First-principles data

[r2SCAN+rVV10 shifted to the HSE06 gap] calcium europium iodide (Ca2EuI6) in C2/m, No. 12: RI at 589 nm (39° from the c axis) = 1.87, index of refraction at 589 nm along a principal axis tilted 49° from a = 1.90, refractive index n_b at 589 nm = 1.91
[r2SCAN+U shifted to the HSE06 gap] tantalum tungsten oxide (TaWO4) in Cmmm, No. 65: real part of the refractive index for E ∥ a at 589 nm = 3.69, refractive index n_b at 589 nm = 2.73, index of refraction for c-polarized light (589 nm) = 2.83
[r2SCAN shifted to the HSE06 gap] BaZn(SeO4)2 in R-3, No. 148: n_o(589 nm) = 1.83, index of refraction for c-polarized light (589 nm) = 1.77
[r2SCAN+rVV10 shifted to the HSE06 gap] radium strontium bismuth iodide (RaSrBiI) in R3m, No. 160: n_o(589 nm) = 2.99, index of refraction for c-polarized light (589 nm) = 3.04
[r2SCAN shifted to the HSE06 gap] lithium calcium neptunium sulfide (Li2CaNpS4) in I-4m2, No. 119: n_o(589 nm) = 2.51, index of refraction for c-polarized light (589 nm) = 2.56
[r2SCAN+rVV10 shifted to the HSE06 gap] strontium lead tin selenide (SrPbSn2Se4) in P2/m, No. 10: RI at 589 nm (54° from the c axis) = 4.39, refractive index n_b at 589 nm = 4.43, index of refraction at 589 nm along a principal axis tilted 35° from a = 4.76
[r2SCAN+rVV10 shifted to the HSE06 gap] C24H21F2NO3 in P1, No. 1: principal refractive index at 589 nm (23° from b) = 1.64, index of refraction at 589 nm along a principal axis tilted 29° from a = 1.82, RI at 589 nm (22° from the c axis) = 1.92
[r2SCAN+rVV10 shifted to the HSE06 gap] potassium tin selenide (KSn2Se4) in Cm, No. 8: RI at 589 nm (47° from the c axis) = 2.71, refractive index n_b at 589 nm = 2.78, index of refraction at 589 nm along a principal axis tilted 40° from a = 2.79